With r²SCAN, we obtain for hexagonal Ca5Bi3 (#193) a largest atomic moment of 0.07 μB, a magnetisation of 0.04 T and a size of the spin polarisation at Fermi level of 18 %.
Calculations on trigonal LiSbTeO6 (#149) with r2SCAN+rVV10 yield a net magnetic moment of 0.0 μB per atom.
With r2SCAN+rVV10, we obtain for orthorhombic zinc titanium nitride (#26) a volume of 12 Å³ per atom.
Calculations on tetragonal La2MoO6 (#121) with r2SCAN+U yield a formation energy of -3.1 eV per atom.
With r²SCAN, we obtain for the (012) surface of Ba2PtAg (Pmn21) a surface energy of 0.5 J/m².
Calculations on rhombohedral Li2SrMo2N4 (#166) with r²SCAN yield a formation energy of -0.8 eV per atom.
Calculations on tetragonal BaPt2Al2(1 1 2) surface (#139) with r²SCAN yield a work function of 3.3 eV.
With r²SCAN, we obtain for BaAl2 (Imma) a net magnetic moment of 0.0 μB per atom.
With VASP (PBEsol with hybrid band edges), we obtain for SiC (polytype 4H, dopant Al, dopant concentration 10^20.1/cm³, growth temp. 1475 °C, anion share 1) a log10 of the holes per cm³ of 17.25, a log10 of the compensating charge per cm³ of 18.4 and a supersaturation of 0.503 eV.
Calculations on tetragonal BaRhPb(0 0 1) surface (#129) with GGA-PBE yield a work function of 1.8 eV.
Calculations on the (110) surface of CsCl-type TlI (Pm-3m) with r2SCAN+rVV10 yield a semilocal ionisation energy of 5.69 eV and a semilocal electron affinity of 3.81 eV. Measurements on TlI (Cmcm) find an ionisation energy of 5.6 eV (photoelectric emission) and an electron affinity of 3 eV (p-type).
Calculations on hexagonal SrRh3B2 (#191) with GGA-PBE yield a volume of 14 Å³ per atom.